First-principles data

Compound, Case, Theory, Remark, Binding energy Eb of the aluminum 2p3/2 level with respect to the vacuum level of the surface without adsorbates (calibrated to one measured line) [eV]
AlN (0001) face with adsorbed fluorine (F/top-layer Al atomic ratio = 0.75), "surface Al atom (bonded to 3 N and F; 1.8 Å below the adsorbate-free surface's top heavy atom) beside intact adsorbed HF, coverage 1.00 per nm²", HSE06 ΔSCF on r2SCAN+rVV10 geometries, "its lab check passed, but had no case like this; the slab has an unscreened polarization field; partly dissociated, with a bond stretched by over 18%; the slab's own field lowers the top's lines by roughly 0.55 eV against the substrate's; its calibration, in a metal, may not carry over; a bond of the surface opens", 81.07
bare a-Al2O3, "surface Al atom (bonded to 3 O, and to Ru of the adsorbate; 0.5 Å below the adsorbate-free surface's top heavy atom) beside intact adsorbed RuCp2, coverage 0.90 per nm²", PBEsol ΔSCF on r2SCAN+rVV10 geometries, "its lab check passed, but had no case like this; one small patch, and a learned potential made the glass; its calibration, in a metal, may not carry over; a bond of the surface opens", 80.00